Calculated properties

Q: What does ωB97M-V//r2SCAN+rVV10 give for SiMe3(NHSiMe3) adsorbed on bare AlN(10-10) (coverage 0.59 per nm², reacted: split into Si2C5H16N (on Al and N) and CH3 (on Al), 1 Si-C bond opened) (remark: not checked against measurements; other products may be lower)?
A: The reactive adsorption energy from the gas (negative if exothermic) is -3.89 eV.

Q: What does HSE06-D3//r2SCAN+rVV10 give for NF2 adsorbed on α-cristobalite SiO2(101) with 4.9 single silanols per nm² (coverage 0.61 per nm², reacted: split into NOHF (with OH from the surface, unbound) and F (on Si), 1 F-N bond opened) (remark: the same calculation in r2SCAN+rVV10 missed its lab check; other products may be lower)?
A: The reactive adsorption energy from the gas (negative if exothermic) is -1.39 eV.

Task: estimate the ωB97M-V//r2SCAN+rVV10 result for HCl on bare h-La2O3(0001) (coverage 0.83 per nm², reacted: split into Cl (on La) and H (on O), 1 Cl-H bond opened) (remark: not checked against measurements; other products may be lower).
Answer: reactive adsorption energy from the gas (negative if exothermic) -1.97 eV

Q: What does HSE06-D3//r2SCAN+rVV10 give for SiH2I2 adsorbed on the hydroxylated (10-10) surface of wurtzite ZnO carrying 3.0 terminal OH, 3.0 bridging OH and 3.0 H2O per nm² (coverage 0.75 per nm², reacted: split into SiOH3I (with OH from the surface, unbound) and I (on Zn), 1 I-Si bond opened) (remark: not checked against measurements; other products may be lower)?
A: The reactive adsorption energy from the gas (negative if exothermic) is -2.25 eV.

Task: estimate the RPBE-D3//r2SCAN+rVV10 result for SiCl4 adsorbed on bare α-Al2O3(0001) (coverage 0.73 per nm², reacted: split into SiCl3 (on Al and O) and Cl (on Al), 1 Si-Cl bond opened) (remark: not checked against measurements; other products may be lower).
Answer: reactive adsorption energy from the gas (negative if exothermic) -2.02 eV

Q: What does HSE06-D3//r2SCAN+rVV10 give for WCl6 adsorbed on the hydroxylated monoclinic ZrO2 (-111) surface (4.5 bridging OH/nm²) (coverage 0.75 per nm², reacted: split into WCl5 (on O and Zr) and Cl (on Zr), 1 W-Cl bond opened) (remark: not checked against measurements; other products may be lower)?
A: The reactive adsorption energy from the gas (negative if exothermic) is -4.11 eV.

Q: What does rev-vdW-DF2 give for HfCp2Me2 adsorbed on Ru(0001), with a quarter layer of O in hcp hollows (2×2) (coverage 0.99 per nm², reacted: split into HfC11H13 (on O) and CH3 (on Ru), 1 Hf-C bond opened) (remark: not checked against measurements; other products may be lower)?
A: The reactive adsorption energy from the gas (negative if exothermic) is -2.26 eV.

Q: What does HSE06-D3//r2SCAN+rVV10 give for ClF3 adsorbed on Si0.5Ge0.5(100) with OH on the Si and H on the Ge of each dimer, on alternate sides of the row (coverage 0.82 per nm², reacted: split into Cl (on Si) and 3 × F (on Si), 3 Cl-F bonds opened) (remark: not checked against measurements; one random arrangement of the alloy; other products may be lower)?
A: The reactive adsorption energy from the gas (negative if exothermic) is -11.23 eV.

Task: estimate the rev-vdW-DF2//r2SCAN+rVV10 result for ClF3 on a Si(100)-(2×1) slab whose dimer atoms each carry one H (coverage 0.85 per nm², reacted: split into Cl (on Si) and 3 × F (on Si), 3 Cl-F bonds opened) (remark: not checked against measurements; other products may be lower).
Answer: reactive adsorption energy from the gas (negative if exothermic) -10.29 eV

Task: estimate the r2SCAN+rVV10 result for TiCl4 adsorption on the bare tetragonal-phase SrTiO3(001) slab, TiO2 termination (coverage 0.83 per nm², reacted: split into Ti (on O and Sr) and 4 × Cl (on Ti), 4 Ti-Cl bonds opened) (remark: not checked against measurements; the real surface's reconstruction is left out; other products may be lower).
Answer: reactive adsorption energy from the gas (negative if exothermic) -4.47 eV

Task: estimate the rev-vdW-DF2 result for H2O2 on Mo(110) bearing a (2×1) half layer of O at threefold sites (coverage 0.89 per nm², reacted: split into 2 × OH (on Mo), 1 O-O bond opened) (remark: not checked against measurements; other products may be lower).
Answer: reactive adsorption energy from the gas (negative if exothermic) -5.90 eV

Task: estimate the RPBE-D3//r2SCAN+rVV10 result for AlCl3 adsorbed on hydroxylated bixbyite In2O3(111), with 3.4 bridging OH per nm² (coverage 0.56 per nm², reacted: split into AlCl2 (on O) and Cl (on In), 1 Al-Cl bond opened) (remark: not checked against measurements; counts from the monomer, though the vapour can be largely dimers; other products may be lower).
Answer: reactive adsorption energy from the gas (negative if exothermic) -3.03 eV

Q: What does RPBE-D3//r2SCAN+rVV10 give for SiMe3Cl adsorbed on bare β-Ga2O3(010) (coverage 0.73 per nm², reacted: split into SiC3H9 (on O) and Cl (on Ga), 1 Si-Cl bond opened) (remark: not checked against measurements; the surface is metastable, as it has a lower form; other products may be lower)?
A: The reactive adsorption energy from the gas (negative if exothermic) is -2.24 eV.

Task: estimate the ωB97M-V//r2SCAN+rVV10 result for F2 on a Ge(100)-(2×1) slab whose dimer atoms each carry one Cl (coverage 0.78 per nm², reacted: split into 2 × F (on Ge), 1 F-F bond opened) (remark: not checked against measurements; other products may be lower).
Answer: reactive adsorption energy from the gas (negative if exothermic) -6.66 eV

Task: estimate the HSE06-D3//r2SCAN+rVV10 result for atomic O adsorbed on GaAs(110), with one OH on each top Ga and one H on each top As (coverage 0.74 per nm², reacted: OH (with H from the surface, on As)) (remark: not checked against measurements; the surface is metastable, as it has a lower form; other products may be lower).
Answer: reactive adsorption energy from the gas (negative if exothermic) -5.05 eV

Q: What does r2SCAN+rVV10 give for SiMe2Cl2 adsorbed on bare RuAl(110) (coverage 1.00 per nm², reacted: split into SiC2H6 (on Ru) and 2 × Cl (on Al and Ru), 2 Si-Cl bonds opened) (remark: this method missed its lab check; other products may be lower)?
A: The reactive adsorption energy from the gas (negative if exothermic) is -2.71 eV.

Q: What does RPBE give for adsorbed HBr on bare Ir(111) (coverage 0.98 per nm², reacted: split into Br (on Ir) and H (on Ir), 1 Br-H bond opened) (remark: the same calculation in r2SCAN+rVV10 missed its lab check; other products may be lower)?
A: The reactive adsorption energy from the gas (negative if exothermic) is -1.13 eV.

Q: What does rev-vdW-DF2//r2SCAN+rVV10 give for an ethanethiol molecule adsorbed on the clean (10-10) surface of GaN (coverage 1.01 per nm², reacted: split into C2H5S (on Ga) and H (on N), 1 S-H bond opened) (remark: not checked against measurements; other products may be lower)?
A: The reactive adsorption energy from the gas (negative if exothermic) is -2.59 eV.

Q: What does rev-vdW-DF2 give for SiH2(NEt2)2 adsorbed on bare Co(0001) (coverage 0.68 per nm², reacted: split into SiC8H21N2 (on Co) and H (on Co), 1 Si-H bond opened) (remark: the same calculation in r2SCAN+rVV10 missed its lab check; other products may be lower)?
A: The reactive adsorption energy from the gas (negative if exothermic) is -2.86 eV.

Q: What does ωB97M-V//r2SCAN+rVV10 give for AlMe2Cl adsorbed on bare diamond(100), with symmetric dimers (2×1) (coverage 0.99 per nm², reacted: split into AlCH2Cl (on C), CH3 (on C) and H (on C), 1 Al-C and 1 C-H bonds opened) (remark: the same calculation in r2SCAN+rVV10 missed its lab check; counts from the monomer, though the vapour can be largely dimers; other products may be lower)?
A: The reactive adsorption energy from the gas (negative if exothermic) is -7.09 eV.

Q: What does rev-vdW-DF2//r2SCAN+rVV10 give for SiH4 on bare tetragonal rutile TiO2(110) (coverage 0.87 per nm², reacted: split into SiH3 (on O) and H (on O), 1 Si-H bond opened) (remark: not checked against measurements; electrons probably enter the slab's conduction band, so it's sensitive to the cell and method; depends on the slab's thickness; other products may be lower)?
A: The reactive adsorption energy from the gas (negative if exothermic) is -1.39 eV.

Task: estimate the r2SCAN+rVV10 result for SiCl2 adsorbed on the (0001) face of β-Si3N4 carrying 6.0 × 10¹⁴ cm⁻² NH2 and 6.0 × 10¹⁴ cm⁻² NH (coverage 0.67 per nm², reacted: SiNH2Cl2 (with NH2 from the surface, on Si)) (remark: not checked against measurements; other products may be lower).
Answer: reactive adsorption energy from the gas (negative if exothermic) -1.96 eV

Task: estimate the r2SCAN+rVV10 result for adsorbed OH on bare Ta(110) (coverage 0.81 per nm², reacted: split into O (on Ta) and H (on Ta), 1 O-H bond opened) (remark: this method missed its lab check; other products may be lower).
Answer: reactive adsorption energy from the gas (negative if exothermic) -6.95 eV

Task: estimate the r2SCAN+rVV10 result for GaEt3 adsorbed on bare Ti(0001) (coverage 0.84 per nm², reacted: split into GaC2H5 (on Ti), 2 × C2H2 (on Ti) and 6 × H (on Ti), 2 Ga-C and 6 C-H bonds opened) (remark: this method missed its lab check; the slab's magnetism is unchecked; the slab's magnetism is probably much exaggerated; other products may be lower).
Answer: reactive adsorption energy from the gas (negative if exothermic) -9.86 eV

Task: estimate the r2SCAN+rVV10 result for O2/β-Mo2N(001) (clean surface) (coverage 0.69 per nm², reacted: split into 2 × O (on Mo), 1 O-O bond opened) (remark: this method missed its lab check; the surface is metastable, as it has a lower form; other products may be lower).
Answer: reactive adsorption energy from the gas (negative if exothermic) -6.72 eV

Q: What does HSE06-D3//r2SCAN+rVV10 give for SF6 adsorbed on bare InP(110) (coverage 0.68 per nm², reacted: split into SF3 (unbound), 2 × F (on In) and F (on P), 3 S-F bonds opened) (remark: the same calculation in r2SCAN+rVV10 missed its lab check; other products may be lower)?
A: The reactive adsorption energy from the gas (negative if exothermic) is -2.42 eV.

Q: What does vdW-DF2 give for H2S adsorbed on bare W(110) (coverage 0.88 per nm², reacted: split into S (on W) and 2 × H (on W), 2 S-H bonds opened) (remark: the same calculation in r2SCAN+rVV10 missed its lab check; other products may be lower)?
A: The reactive adsorption energy from the gas (negative if exothermic) is -3.68 eV.

Task: estimate the rev-vdW-DF2//r2SCAN+rVV10 result for SiH3Cl adsorbed on hydroxylated monoclinic HfO2(-111) with 2.3 × 10¹⁴ terminal and 2.3 × 10¹⁴ bridging OH per cm² (coverage 0.76 per nm², reacted: split into SiH3 (on Hf and O) and Cl (on Hf), 1 Si-Cl bond opened) (remark: not checked against measurements; other products may be lower).
Answer: reactive adsorption energy from the gas (negative if exothermic) -1.47 eV

Task: estimate the vdW-DF2 result for SiCl4 on Ta-ended bare θ-TaN(0001) (coverage 1.12 per nm², reacted: split into SiCl (on Ta) and 3 × Cl (on Ta), 3 Si-Cl bonds opened) (remark: the same calculation in r2SCAN+rVV10 missed its lab check; the surface is metastable, as it has a lower form; other products may be lower).
Answer: reactive adsorption energy from the gas (negative if exothermic) -5.87 eV

Task: estimate the rev-vdW-DF2 result for trimethyl(pyrrolidino)silane adsorbed on TiN(111), with a full layer of O in the places of the next N, and H on one O in three (coverage 1.08 per nm², reacted: SiC7H18N (with H from the surface, unbound)) (remark: not checked against measurements; an idealized termination; other products may be lower).
Answer: reactive adsorption energy from the gas (negative if exothermic) -1.34 eV

Task: estimate the vdW-DF2 result for adsorbed CF2 on bare Al(111) (coverage 0.91 per nm², reacted: split into CF (on Al) and F (on Al), 1 C-F bond opened) (remark: the same calculation in r2SCAN+rVV10 missed its lab check; the product may have another structure in this method; other products may be lower).
Answer: reactive adsorption energy from the gas (negative if exothermic) -3.97 eV

Task: estimate the vdW-DF2 result for AlMeCl2 adsorbed on bare CoSi2(111), ending in a Si-Co-Si trilayer (coverage 0.91 per nm², reacted: split into AlCl2 (on Co) and CH3 (on Si), 1 Al-C bond opened) (remark: not checked against measurements; counts from the monomer, though the vapour can be largely dimers; other products may be lower).
Answer: reactive adsorption energy from the gas (negative if exothermic) -1.19 eV